1. Ru$_{4}$ZrMg (F$\bar{4}$3m, #216), at the lattice parameters of MgZrCo$_{4}$: AM05 density of states within about 0.2 eV of the Fermi level 0.789 states/eV per atom
2. Au$_{2}$AgSb$_{2}$Sn (P$\bar{4}$m2, #115): DFT-r2SCAN density of states within about 0.2 eV of the Fermi level 0.289 states/eV per atom, Drude plasma energy (mean over directions) 5.035 eV, Drude plasma energy (in the basal plane) 4.699 eV, Drude plasma energy (along c) 5.648 eV, resistivity times mean free path, ρλ (mean over directions) 17.86 10⁻¹⁶ Ω m², resistivity times mean free path, ρλ (in the basal plane) 19.33 10⁻¹⁶ Ω m²
3. AgY$_{5}$ (P4/mmm, #123): DFT-PBEsol density of states within about 0.2 eV of the Fermi level 1.441 states/eV per atom, shear modulus (Hill average) 25.31 GPa, Young's modulus (Hill average) 64.49 GPa, elastic constant C11 82.14 GPa, elastic constant C12 23.72 GPa, elastic constant C13 37.64 GPa
4. VMnGa (I4mm), -1.5% uniaxial strain along [001]: DFT-r2SCAN density of states within about 0.2 eV of the Fermi level 0.967 states/eV per atom, mean Fermi velocity 2.373 10⁵ m/s, energy relative to the unstrained cell 1.767 meV/atom, uniaxial stress, positive in tension -3.010 GPa
5. Ni$_{4}$RhW (F$\bar{4}$3m, #216): HISS density of states within about 0.2 eV of the Fermi level 0.639 states/eV per atom
6. AlCu$_{5}$Ag$_{2}$ (I4/mmm, #139), at the lattice parameters of Ag$_{2}$Zn$_{5}$Al: DFT-HSE06 density of states within about 0.2 eV of the Fermi level 0.186 states/eV per atom
7. In$_{2}$Y$_{6}$O (Fm$\bar{3}$m, #225): vdW-DF2 density of states within about 0.2 eV of the Fermi level 1.055 states/eV per atom
8. PdIrGe (P63mc): DFT-PBEsol density of states within about 0.2 eV of the Fermi level 0.403 states/eV per atom, shear modulus (Hill average) 50.57 GPa, Young's modulus (Hill average) 139.3 GPa, elastic constant C11 325.7 GPa, elastic constant C12 224.9 GPa, elastic constant C13 162.1 GPa
9. tetragonal YC$_{2}$ (I4/mmm, #139), uniaxial [110] strain of +2%, laterally clamped: DFT-HSE06 density of states within about 0.2 eV of the Fermi level 0.226 states/eV per atom, mean Fermi velocity 10.44 10⁵ m/s, energy relative to the unstrained cell 3.463 meV/atom, uniaxial stress, positive in tension 3.873 GPa
10. AlPt$_{2}$TiSr (I$\bar{4}$m2, #119): SCAN density of states within about 0.2 eV of the Fermi level 0.930 states/eV per atom
11. TiSiSb (P4/nmm, #129): DFT-r2SCAN density of states within about 0.2 eV of the Fermi level 0.428 states/eV per atom, Drude plasma energy (mean over directions) 4.032 eV, Drude plasma energy (in the basal plane) 4.584 eV, Drude plasma energy (along c) 2.600 eV, resistivity times mean free path, ρλ (mean over directions) 16.12 10⁻¹⁶ Ω m², resistivity times mean free path, ρλ (in the basal plane) 12.56 10⁻¹⁶ Ω m²
12. CuGePSe (R3m), on the lattice of CuGePS: DFT-PBEsol density of states within about 0.2 eV of the Fermi level 0.167 states/eV per atom, mean Fermi velocity 4.299 10⁵ m/s
13. Ca2InGaAs2 (P4mm), at 3 GPa: DFT-PBEsol density of states within about 0.2 eV of the Fermi level 0.303 states/eV per atom
14. ordered GeSSe$_{0.5}$Te$_{0.5}$ (P3m1, #156): rVV10 density of states within about 0.2 eV of the Fermi level 0.424 states/eV per atom, shear modulus (Hill average) 11.87 GPa, Young's modulus (Hill average) 32.29 GPa, elastic constant C11 87.89 GPa, elastic constant C12 56.80 GPa, elastic constant C13 15.68 GPa
15. CuRu$_{2}$Nb (P4/mmm, #123): TPSS density of states within about 0.2 eV of the Fermi level 0.997 states/eV per atom, mean Fermi velocity 3.207 10⁵ m/s
16. CuAg$_{2}$Pt$_{3}$ (P$\bar{3}$m1, #164): DFT-HSE06 density of states within about 0.2 eV of the Fermi level 0.311 states/eV per atom
17. Ni$_{2}$PdCuGe$_{2}$ (P4mm, #99): r2SCAN+rVV10 density of states within about 0.2 eV of the Fermi level 0.477 states/eV per atom
18. InB$_{3}$P$_{3}$Sb (P3m1, #156): DFT-PBEsol density of states within about 0.2 eV of the Fermi level 0.184 states/eV per atom, shear modulus (Hill average) 61.48 GPa, Young's modulus (Hill average) 155.2 GPa, elastic constant C11 176.6 GPa, elastic constant C12 77.91 GPa, elastic constant C13 50.11 GPa
19. SrPdCd4 (P-6m2), on the lattice of SrPdAg4: DFT-r2SCAN density of states within about 0.2 eV of the Fermi level 0.493 states/eV per atom, Drude plasma energy (mean over directions) 6.235 eV, Drude plasma energy (in the basal plane) 5.771 eV, Drude plasma energy (along c) 7.072 eV, resistivity times mean free path, ρλ (mean over directions) 11.28 10⁻¹⁶ Ω m², resistivity times mean free path, ρλ (in the basal plane) 13.05 10⁻¹⁶ Ω m²
20. Ni$_{4}$PdCo (Cmmm, #65), +2.25% biaxial strain parallel to (001): DFT-r2SCAN density of states within about 0.2 eV of the Fermi level 1.053 states/eV per atom, spin polarisation near the Fermi level -71.21 %, largest spin moment on one atom 2.121 μB, energy relative to the unstrained cell 3.266 meV/atom, mean in-plane stress, positive in tension 2.918 GPa
21. Ga$_{2}$CaSi$_{2}$ (P$\bar{3}$m1, #164), at the lattice parameters of LaGa$_{2}$Si$_{2}$: DFT-r2SCAN density of states within about 0.2 eV of the Fermi level 0.277 states/eV per atom, Drude plasma energy (mean over directions) 3.638 eV, Drude plasma energy (in the basal plane) 3.996 eV, Drude plasma energy (along c) 2.786 eV, resistivity times mean free path, ρλ (mean over directions) 25.13 10⁻¹⁶ Ω m², resistivity times mean free path, ρλ (in the basal plane) 21.09 10⁻¹⁶ Ω m²
22. ordered Mg$_{0.5}$Cd$_{0.5}$PtIn (P$\bar{4}$m2, #115), -2% biaxial strain parallel to (001): HSEsol density of states within about 0.2 eV of the Fermi level 0.414 states/eV per atom, mean in-plane stress, positive in tension -0.714 GPa
23. Ti3Pt2Au (P4/mmm): revTPSS density of states within about 0.2 eV of the Fermi level 1.211 states/eV per atom
24. WOBr2I2 (C2/m): DFT-r2SCAN density of states within about 0.2 eV of the Fermi level 0.087 states/eV per atom